HSE06 hybrid DFT predicts that ZrYLiON₂ (P3m1) has a calculated band gap Eg of 3.02 eV.

r2SCAN meta-GGA predicts that Sc₂CuO₄ (C2/c) has a calculated band gap Eg of 1.68 eV.